Simulation summary

Calculations on LaPtAu4 (R3m) with r2SCAN yield a closest Au–Au contact distance of 2.75 Å, a minimum Pt–Au interatomic distance of 2.75 Å and a minimum La–Au interatomic distance of 3.21 Å.
With r²SCAN+rVV10, we obtain for LaIrCl (P-3m1) a closest Ir–Ir contact distance of 2.50 Å and a minimum La–Cl interatomic distance of 3.00 Å.
With r2SCAN, we obtain for Ag$_{3}$Bi$_{3}$AlS$_{8}$ (R-3m) a minimum Al–S interatomic distance of 2.48 Å, a minimum Ag–S interatomic distance of 2.72 Å and a minimum Bi–S interatomic distance of 2.79 Å.
Calculations on Y$_{2}$Cu$_{2}$Ge$_{3}$ (Cmcm) with r2SCAN yield a minimum Cu–Ge interatomic distance of 2.44 Å and a minimum Y–Ge interatomic distance of 2.97 Å.
Calculations on Co$_{2}$MnIn (P4/mmm) with r2SCAN yield a minimum Co–Mn interatomic distance of 2.53 Å and a minimum Co–In interatomic distance of 2.67 Å.
Calculations on Nb$_{6}$VRu$_{5}$ (Cmmm) with r2SCAN yield a minimum Nb–V interatomic distance of 2.67 Å and a minimum Nb–Ru interatomic distance of 2.70 Å.
Calculations on Ra$_{2}$LuIrO$_{6}$ (Fm-3m) with r2SCAN yield a minimum Ir–O interatomic distance of 1.99 Å, a minimum Lu–O interatomic distance of 2.20 Å and a minimum Ra–O interatomic distance of 2.96 Å.
Calculations on TiPd12In3 (P4/mmm) with r2SCAN yield a closest Pd–Pd contact distance of 2.72 Å, a minimum Ti–Pd interatomic distance of 2.72 Å and a minimum Pd–In interatomic distance of 2.80 Å.
Calculations on CaMg$_{14}$NiO$_{16}$ (P4/mmm) with r²SCAN+U yield a minimum Mg–O interatomic distance of 2.00 Å, a minimum Ni–O interatomic distance of 2.11 Å and a minimum Ca–O interatomic distance of 2.13 Å.
With r2SCAN, we obtain for Y$_{2}$PtSi$_{3}$ (P6/mmm) a closest Si–Si contact distance of 2.33 Å, a minimum Pt–Si interatomic distance of 2.35 Å, a minimum Y–Si interatomic distance of 3.11 Å and a minimum Y–Pt interatomic distance of 3.12 Å.
Calculations on YRuRh2Ga4 (R-3m) with r2SCAN yield a minimum Rh–Ga interatomic distance of 2.51 Å, a minimum Ru–Ga interatomic distance of 2.53 Å and a minimum Y–Ga interatomic distance of 2.98 Å.
Calculations on Li2HfZrIr2Ge2 (P-4m2) with r2SCAN yield a minimum Hf–Ir interatomic distance of 2.69 Å, a minimum Ir–Ge interatomic distance of 2.69 Å, a minimum Li–Ge interatomic distance of 2.70 Å, a minimum Li–Hf interatomic distance of 2.70 Å and a minimum Li–Zr interatomic distance of 2.71 Å.
Calculations on Na$_{4}$Mn$_{2}$O$_{5}$ (Fddd) with r²SCAN+U yield a minimum Mn–O interatomic distance of 1.94 Å and a minimum Na–O interatomic distance of 2.26 Å.
With r2SCAN, we obtain for FeBe4Si (F-43m) a closest Be–Be contact distance of 2.04 Å, a minimum Be–Si interatomic distance of 2.41 Å and a minimum Fe–Be interatomic distance of 2.41 Å.
Calculations on rhombohedral graphite (C) with r²SCAN+rVV10 yield a closest C–C contact distance of 1.42 Å.
Calculations on C$_{15}$H$_{13}$Br$_{2}$ClN$_{2}$O$_{3}$ (P-1) with r²SCAN+rVV10 yield a minimum C–Cl interatomic distance of 1.74 Å and a minimum C–Br interatomic distance of 1.89 Å.
With r2SCAN, we obtain for Y5IrZn4 (P4/mmm) a minimum Y–Ir interatomic distance of 2.98 Å and a minimum Y–Zn interatomic distance of 3.05 Å.
With r2SCAN, we obtain for NiCu$_{5}$Al$_{6}$ (Cmmm) a minimum Ni–Al interatomic distance of 2.50 Å and a minimum Cu–Al interatomic distance of 2.53 Å.
Calculations on TiVAl$_{2}$ (P4/mmm) with r2SCAN yield a closest Al–Al contact distance of 2.78 Å and a minimum Ti–V interatomic distance of 2.78 Å.
Calculations on Pr$_{2}$Mn$_{3}$Sb$_{4}$S$_{12}$ (P-1) with r2SCAN yield a minimum Mn–S interatomic distance of 2.45 Å, a minimum Sb–S interatomic distance of 2.48 Å and a minimum Pr–S interatomic distance of 2.92 Å.
With r2SCAN, we obtain for RhB (P6$_{3}$/mmc) a closest B–B contact distance of 2.06 Å and a minimum Rh–B interatomic distance of 2.20 Å.
With r²SCAN+rVV10, we obtain for Rb$_{2}$CeP$_{2}$S$_{7}$ (C2) a minimum P–S interatomic distance of 2.00 Å, a minimum Ce–S interatomic distance of 2.91 Å and a minimum Rb–S interatomic distance of 3.25 Å.
With r²SCAN+rVV10, we obtain for Cs$_{7}$O$_{2}$Br$_{3}$ (I4/mmm) a minimum Cs–O interatomic distance of 2.69 Å and a minimum Cs–Br interatomic distance of 3.74 Å.
Calculations on Ni$_{2}$GaSe$_{3}$ (Cc) with r2SCAN yield a minimum Ni–Se interatomic distance of 2.35 Å and a minimum Ga–Se interatomic distance of 2.41 Å.